Calculated properties

According to r²SCAN, a (210)-oriented surface of B2 RhFe has a work function of 4.3 eV.
At the r2SCAN+U level, a (12-32)-oriented surface of WMn3O6 (R-3, no. 148) shows a γ_surf of 0.9 J/m^2.
According to r²SCAN, WMoNiP3 (C2/m) has a shear modulus G of 109 GPa and a Young's modulus E of 278 GPa.
At the r2SCAN+D4 level, SbSe2 (R-3m, no. 166) shows a total magnetic moment per atom of 0.0 μ_B/atom.
According to r²SCAN, NiBaSi (P2_1/c, no. 14) has an E_form of -0.5 eV/atom.
According to r²SCAN, Cu3Ni9Ta4 (Pmm2, no. 25) has a mass density of 12.24 g/cc, an energy above the convex hull of competing phases of 24 meV atom⁻¹, a cohesive energy (E_coh) of 5.58 eV/atom and a density of states at the Fermi level of 0.45 per eV per atom.
At the r²SCAN level, Ba2CaB2O6 (C2/m, no. 12) shows a calculated E_g of 4.8 eV.
At the r2SCAN+rVV10 level, Bf-TiB shows a total magnetic moment per atom of 0.0 μ_B/atom.
According to r2SCANh, AgAlSeS (Cc) has an E_form of -0.9 eV/atom.
At the r²SCAN level, Ti8ON4 (P-4m2, no. 115) shows a V/N of 12 A^3/atom.
At the r²SCAN level, Fe4Zr4Si7 (I4/mmm, no. 139) shows a total magnetic moment per atom of 0.0 μ_B/atom.
At the r2SCAN+rVV10 level, Tm2CaTe4 (P2/m, no. 10) shows a V/N of 33 A^3/atom.
At the r²SCAN level, Sr3SnCl8 (I4/mmm) shows an E_form of -2.4 eV/atom.
At the the study of adsorption in HSE06 (starting from r2SCAN's structures) level, a (51-1)-oriented surface of Al2Pd8Sb (C2/m, no. 12) shows a H adsorption energy (HSE06) of -0.45 eV, a S adsorption energy (HSE06) of -0.999 eV and an E_ads(H) − E_ads(S) (HSE06) of 0.55 eV.
According to r²SCAN, InZr3N (Cmcm, no. 63) has a lowest antisite pair formation energy of 3.26 eV.
According to r2SCAN+rVV10, the neutral Te vacancy in In5AgTe8 (P-42m, no. 111) has a vacancy-induced change in total magnetic moment of 0.00 μ_B.